Calculated properties

ThSiSe [I4/mmm, no. 139]; DFT (r2SCAN); Th 6d partial density of states at the Fermi level per eV per Th atom 0.11; Th 5f partial density of states at the Fermi level per eV per Th atom 0.096; Si 3p partial density of states at the Fermi level per eV per Si atom 0.14; Se 4p partial density of states at the Fermi level per eV per Se atom 0.022
La4Mg5Co2 [P2/m, no. 10]; DFT (r2SCAN); La 5d partial density of states at the Fermi level per eV per La atom 0.99; La 4f partial density of states at the Fermi level per eV per La atom 0.092; Co 3d partial density of states at the Fermi level per eV per Co atom 0.62
Sc3Sb2O2 [C2/m, no. 12]; DFT (r2SCAN); Sc 3d partial density of states at the Fermi level per eV per Sc atom 0.15; Sb 5s partial density of states at the Fermi level per eV per Sb atom 0.007; Sb 5p partial density of states at the Fermi level per eV per Sb atom 0.24; O 2p partial density of states at the Fermi level per eV per O atom 0.010
Mg11Pd4Au9 [Cmmm, no. 65]; DFT (r2SCAN); Pd 4d partial density of states at the Fermi level per eV per Pd atom 0.18; Au 5d partial density of states at the Fermi level per eV per Au atom 0.054
YScSbSe [R3m]; r2SCAN+rVV10; Y 4d partial density of states at the Fermi level per eV per Y atom 0.92; Sc 3d partial density of states at the Fermi level per eV per Sc atom 0.60; Sb 5s partial density of states at the Fermi level per eV per Sb atom 0.006; Sb 5p partial density of states at the Fermi level per eV per Sb atom 0.093; Se 4p partial density of states at the Fermi level per eV per Se atom 0.046
Ag2TeO4 [Fddd, no. 70]; DFT (r2SCAN); Ag 4d partial density of states at the Fermi level per eV per Ag atom 0.090; Te 5s partial density of states at the Fermi level per eV per Te atom 0.001; Te 5p partial density of states at the Fermi level per eV per Te atom 0.002; O 2p partial density of states at the Fermi level per eV per O atom 0.028
FeCo3 [Immm, no. 71]; DFT (r2SCAN); Fe 3d partial density of states at the Fermi level per eV per Fe atom 0.45; Co 3d partial density of states at the Fermi level per eV per Co atom 0.66
Ti2TaAuC [P4/mmm]; DFT (r2SCAN); Ti 3d partial density of states at the Fermi level per eV per Ti atom 1.28; Ta 5d partial density of states at the Fermi level per eV per Ta atom 1.05; Au 5d partial density of states at the Fermi level per eV per Au atom 0.16; C 2p partial density of states at the Fermi level per eV per C atom 0.051
CrNi2 [Cmcm]; DFT (r2SCAN); Cr 3d partial density of states at the Fermi level per eV per Cr atom 1.19; Ni 3d partial density of states at the Fermi level per eV per Ni atom 1.04
CoNi3Ga4 [I4/mmm, no. 139]; DFT (r2SCAN); Co 3d partial density of states at the Fermi level per eV per Co atom 0.39; Ni 3d partial density of states at the Fermi level per eV per Ni atom 0.37; Ga 4s partial density of states at the Fermi level per eV per Ga atom 0.030; Ga 4p partial density of states at the Fermi level per eV per Ga atom 0.17
Ta7Nb5 [Cmmm, no. 65]; DFT (r2SCAN); Ta 5d partial density of states at the Fermi level per eV per Ta atom 1.12; Nb 4d partial density of states at the Fermi level per eV per Nb atom 1.15
Ti4VRu3 [Pmmm, no. 47]; DFT (r2SCAN); Ti 3d partial density of states at the Fermi level per eV per Ti atom 0.50; V 3d partial density of states at the Fermi level per eV per V atom 0.66; Ru 4d partial density of states at the Fermi level per eV per Ru atom 0.14
YCoSn3 [Cmmm, no. 65]; DFT (r2SCAN); Y 4d partial density of states at the Fermi level per eV per Y atom 0.69; Co 3d partial density of states at the Fermi level per eV per Co atom 1.18; Sn 5s partial density of states at the Fermi level per eV per Sn atom 0.031; Sn 5p partial density of states at the Fermi level per eV per Sn atom 0.23
La6BiAs2Se3 [C2/m, no. 12]; r2SCAN+rVV10; La 5d partial density of states at the Fermi level per eV per La atom 0.58; La 4f partial density of states at the Fermi level per eV per La atom 0.11; Bi 6s partial density of states at the Fermi level per eV per Bi atom 0.002; Bi 6p partial density of states at the Fermi level per eV per Bi atom 0.11; As 4s partial density of states at the Fermi level per eV per As atom 0.001; As 4p partial density of states at the Fermi level per eV per As atom 0.059
Sc5Co4Pt [P4/mmm, no. 123]; DFT (r2SCAN); Sc 3d partial density of states at the Fermi level per eV per Sc atom 0.30; Co 3d partial density of states at the Fermi level per eV per Co atom 0.14; Pt 5d partial density of states at the Fermi level per eV per Pt atom 0.14
Zr4NiP [P4/mcc]; DFT (r2SCAN); Zr 4d partial density of states at the Fermi level per eV per Zr atom 0.98; Ni 3d partial density of states at the Fermi level per eV per Ni atom 0.31; P 3p partial density of states at the Fermi level per eV per P atom 0.11